Computed values

formula; symmetry; system; theory; remark; result
AgMo4Nb2Ti; C2/m; -; r2SCAN meta-GGA; doubtful: the average over energy may be far from the value at the Fermi level itself, and can even change the other way; N(E) within ~0.4 eV of EF 0.980 states/eV per atom
TeAsCl; P63mc; two-dimensional crystal, 1-layer-thick film; rVV10; doubtful; electron affinity χ 5.62 eV
Sn2Nb(001); I4/mmm; 4.6 Å slab; r²SCAN+D3(BJ)-ATM; -; specific surface energy 1.21 J/m2
Sn2Ge3Te5; Cm; (010) surface, 4.3 Å film; HISS; doubtful: it includes the strain energy of another functional's geometry; specific surface energy 0.16 J/m2